Computed values

| Crystal | System | Theory | TS distance between the Si and Al atoms that become bonded [Å] | TS distance between the H and N atoms that become bonded [Å] | d(Si–H) at the TS (bond cleaved) [Å] | Lower bound on the magnitude of the imaginary frequency at the transition state [cm-1] |
|---|---|---|---|---|---|---|
| clean AlN(10-10) | reaction SiH4(g) → SiH3* + H* (dissociative adsorption; SiH3 goes to the Al atom and H to the N atom) at two top atoms that face each other across a trough (bare Al and bare N), 1.23 nm² cell | r²SCAN+rVV10 | 2.84 | 1.59 | 1.71 | 1023 |